Calculated properties

r²SCAN+rVV10+SOC run on HfSn3S5Se3 (Cm), Br substituting for Se (site 2 of 3), 1 in 6 finished: calculated largest eigenvalue gap in the neighborhood of the Fermi level = 0.571 eV, calculated electronic gap between occupied and empty levels = 0.000 eV
HSE06 run on Al1 O4 V1 (F-43m, cubic), S at the O position, 1 in 16 finished: calculated largest eigenvalue gap in the neighborhood of the Fermi level = 3.723 eV, calculated electronic gap between occupied and empty levels = 3.723 eV